Computed values

r2SCAN+rVV10 predicts that an isolated slab with 5 metal-atom layers built from bulk ferroelectric Pca21 HfO2 in the (010) orientation (polar c axis, bare surfaces) (remark: not checked against measurements; it may have no barrier to the lower form; only metastable) has an energy above the lowest structure found for this film of 164 meV per cation.
r2SCAN+rVV10 predicts that the reaction O-SiMe3* + Zr(NMe2)4 → O-Zr(NMe2)3* + SiMe3(NMe2) (inhibitor's displacement; following O-H* + SiMe3(NMe2) → O-SiMe3* + HNMe2; the grafted Si is bonded to one O of the surface) on α-cristobalite SiO2(101) with 4.9 single silanols per nm² (1.63 nm² cell) (remark: not checked against measurements; includes a rearrangement after desorption; other bonds change too) has a desorption energy of the gaseous product of -0.65 eV.